DFT results

According to HSE06, monoclinic ThS3 [P2_1/m, No. 11] has a calculated smallest valence-to-conduction band separation at the same k-point of 2.86 eV, a calculated E_g^SOC of 2.84 eV and a calculated minimum direct band gap with spin-orbit coupling of 2.86 eV.